Computed values

Calculations on ferroelectric Pca21-phase HfO2 with uncompensated V_O (1.56% of O sites) (film orientation: (001), biaxial strain: +2%, cell: Hf32O63) with DFT (LDA) (remark: not checked against measurements) yield a mean static permittivity (at fixed strain) of 23.2, a static permittivity normal to the film (at fixed strain) of 22.4, a mean optical permittivity of 5.37, a static permittivity along the long axis a (at fixed strain) of 20.7, a static permittivity along b (at fixed strain) of 26.4 and a static permittivity along the polar axis c (at fixed strain) of 22.4.

Calculations on a C atom (in C5H10O2; bonded to 4 C) of reacted tBuCOOH (turned into C6H13O2 (with CH3 from the slab, on Si)) on α-cristobalite SiO2(101) surface with 2.4 OSi(CH3)3 and 2.4 OH groups per nm² (surface coverage 0.61 nm⁻²) with PBEsol ΔSCF on r²SCAN+rVV10 geometries (remark: its lab check passed, but had no case like this; one of several forms of this termination; other products may be lower) yield a core-level C 1s binding energy (from the vacuum level of the adsorbate-free surface, calibrated to one measured line) of 290.29 eV.

Calculations on Nb-doped ZnO (P63mc, 2.78% of Zn sites substituted, 1.2×10²¹ cm⁻³) (periodic array of neutral dopants, at the undoped r2SCAN lattice, site symmetry m) with DFT-r2SCAN (remark: the same calculation in HSE06 missed its lab check; another form is close in energy, and other methods may prefer it; dopant states pin the Fermi level, so the carrier count is an estimate) yield a change from spin-orbit coupling in the optical effective mass (undoped host with as many electrons in rigid bands) of 0.0 %.

With rev-vdW-DF2, we obtain for the (001) facet of iridium monosilicide (Pnma, #62) (outer planes as cut: Si/Ir/Ir/Si at depths of 0.0/0.9/1.4/2.3 Å, axes: 5.6 × 3.3 × 6.3 Å) (remark: not checked against measurements) a surface energy of 2.35 J/m2.

With PBEsol on HSE06 geometries, we obtain for a Ga–Ga defect pair (Ga_{Si}–Ga_{Si}) in c-silicon (charge -1, spin 1/2, about D3d symmetry, nucleus: Si with 4 Si at 2.36 Å, 4.39 Å from the atom with the most spin, mean of 6 alike) (remark: the isotropic part lacks core polarization) an isotropic ²⁹Si hyperfine coupling a of 1.40 MHz and an axial ²⁹Si hyperfine coupling b (A∥ = a + 2b) of -0.32 MHz.

Calculations on a W atom occupying a Hf lattice site (W_{Hf}) in HZO (Pc, #7) (spin-polarized, total moment 2 μB at charge state 0 and 3 μB at charge state -1) with DFT-HSE06 (remark: the host also self-traps holes; such energies were too low in their lab check) yield a vertical emission energy if radiative (hole capture at charge -1) of 3.35 eV.

With BEEF-vdW + harmonic transition-state theory on rescaled rev-vdW-DF2 geometries and vibrations, we obtain for the outward C diffusion step at the CoAl(110) surface terminated by Al and Co (1.5 C nm⁻², initial state: lowest-energy site 2.15–4.3 Å deep, final state: lowest-energy site ≤ 2.15 Å deep) (remark: not checked against measurements; a whole plane shifted sideways, so it may depend on the slab's size) a log10 of the rate constant in s⁻¹ (200 °C) of 5.8, a log10 of the rate constant in s⁻¹ (300 °C) of 7.1 and a log10 of the rate constant in s⁻¹ (400 °C) of 8.0.

With r²SCAN+rVV10//rev-vdW-DF2, we obtain for HI* + * → H* + I* on Co/Si-terminated CoSi(100), with * a surface site (remark: the same calculation in rev-vdW-DF2 missed its lab check; the saddle is mainly another motion than the bond's breaking; the slab's lower magnetic state isn't used) an activation barrier from the adsorbed reactant of 0.09 eV and an energy of the transition state relative to the gas-phase reactant of -0.77 eV.

Calculations on an O vacancy near the interface of Al2O3 on Ga-terminated GaAs(001) (2.5 Å into the amorphous Al2O3 from interface 1, the upper cation-terminated (001) face of GaAs against Al2O3, total charge +1, reaction: H in the O vacancy → the vacancy + H on a nearby anion) with HISS (remark: one path at one site in one model; not checked against measurements) yield a forward barrier of 2.06 eV, a reverse barrier of 0.26 eV and a reaction energy (final less initial state) of 1.80 eV.

Calculations on the reaction AlH(CH3)2* → Al(CH3)2* + H* on Al/Sc-terminated Al3Sc(111) precovered with 16.4 Al per nm² (1.16 nm² cell) with optB88-vdW//rev-vdW-DF2 (remark: the same calculation in rev-vdW-DF2 missed its lab check on clean surfaces' barriers; the surface itself rearranges; the layer rearranges into a lower form than its reference; an adsorbed state may be short-lived; the barrier may be too high, as the path starts above the reactants' lowest state; counts from the reactant's rearranged layer) yield an activation barrier from the adsorbed reactant of 0.49 eV and a reverse activation barrier from the separately adsorbed products of 0.30 eV.

With ωB97M(2)//ωB97M-V, we obtain for the gas-phase reaction SnI4 + NH3 → SnI3(NH2) + HI (remark: not checked against measurements; the saddle lies below the separated products; the barrier from the reactants' complex may be much higher) an activation enthalpy at 298 K (one step, from separated reactants) of 85.8 kJ/mol.

With LAK + Landauer transport, we obtain for W at the (11-21)[1-100] symmetric tilt grain boundary in hcp Ru (substituting for Ru, 2.39 solute atoms per nm²) (remark: the same calculation in r2SCAN missed its lab check on pure metals' clean boundaries; may not be converged) a specific resistance added to the clean boundary's of 0.064 fΩ m², a specific resistance of 0.462 fΩ m², a mean electron reflection probability of 42.0 % and a Landauer conductance per area of 0.9104 ×10¹⁵ S/m².

With DFT-r2SCAN, we obtain for a Ga atom (bonded to 4 O at 1.83 to 1.87 Å) in amorphous indium gallium zinc oxide with an atomic ratio of In:Ga:Zn = 1:3:2 (sample 1, generated by quenching, no defect introduced) (remark: such values missed their lab check; a learned potential made the glass) a quadrupole coupling C_Q of ⁷¹Ga of 26.4 MHz and a field-gradient asymmetry η of 0.19.

Calculations on glide on (10-10) with slip vector 1/3[-12-10] in aluminum nitride (P6_3mc, #186) (interplanar spacing 1.79 Å at the slip plane) with DFT-r2SCAN (remark: not checked against measurements) yield a unstable stacking fault energy (relaxed only along the normal) of 2767 mJ/m², a fraction of the slip at the energy's maximum (relaxed only along the normal) of 0.5 and a greatest restoring stress (relaxed only along the normal) of 28.53 GPa.

Calculations on a P–vacancy defect pair (P_{Si}–V_{Zr}) in zircon-type ZrSiO4 (charge -3, C2v symmetry, local vibrational mode: the 2nd highest of 2) with RPBE at r²SCAN's lattice (remark: its lab check passed, but had no case like this; may lie within the host's longitudinal optical band) yield a harmonic wavenumber of 1127 cm-1.

With DFT-r2SCAN, we obtain for an O vacancy in amorphous In-Ga-Zn oxide (In:Ga:Zn = 4:1:1) (174-atom sample no. 7) (remark: a learned potential made the glass; not checked against measurements) a long-range migration barrier from the deepest site (charge +2) of 1.35 eV.